DFT results

interstitial O atom at the 3C-SiC(111)/tetragonal WSi2(110) coincidence interface with Si termination on the SiC side, most favorable segregation site, 1 solute per 0.71 nm², supercell with 4:9 surface cells, rotation angle 0.2°, in-plane strains in SiC of -1.7% and -2.5% by r2SCAN meta-GGA (remark: an idealized interface, with no sites tried inside the SiC) => shortest O–Si interatomic distance involving the solute 1.66 Å, shortest O–W interatomic distance involving the solute 2.20 Å, Bader charge of the O solute -1.69 e, magnetic moment of the O solute (Hirshfeld) 0.00 μB, volume of the Voronoi polyhedron around the O solute 11.0 Å^3
(114)[1-10] symmetric tilt GB of C11b WSi2 with an interstitial O solute, energetically preferred site, 0.82 nm² of boundary area per solute atom by r2SCAN meta-GGA => shortest O–Si interatomic distance involving the solute 1.65 Å, Bader charge of the O solute -1.70 e, volume of the Voronoi polyhedron around the O solute 10.5 Å^3
interstitial O at the (211) twin boundary in C11b MoSi2, most stable site, one solute atom per 0.85 nm² by r2SCAN meta-GGA => shortest O–Si interatomic distance involving the solute 1.64 Å, shortest O–Mo interatomic distance involving the solute 2.04 Å, Bader charge of the O solute -1.71 e, volume of the Voronoi polyhedron around the O solute 10.8 Å^3
interstitial O at the metastable form of the coincidence interface of C54 TiSi2(001) with N-terminated wurtzite AlN(000-1), most stable site, one solute atom per 0.79 nm², matched at 4:9 surface cells, rotated by 0.1°, AlN strained by 2.5% and 1.9%, with a the shortest axis and c the longest by r2SCAN meta-GGA (remark: an idealized interface, with no sites tried inside the AlN; the clean interface may be only metastable) => shortest O–Si interatomic distance involving the solute 1.75 Å, shortest O–Ti interatomic distance involving the solute 2.05 Å, Bader charge of the O solute -1.51 e, volume of the Voronoi polyhedron around the O solute 11.4 Å^3